Simulation summary

compound	symmetry	case	theory	result
CrTiO5	Cc	-	r2SCAN+rVV10	density ρ 3.30 g cm⁻³; E<sub>coh</sub> 5.66 eV/atom
Cs<sub>4</sub>LiSiO<sub>4</sub>	#82	(100) surface plane	DFT (PBE)	vacuum work function 1.43 eV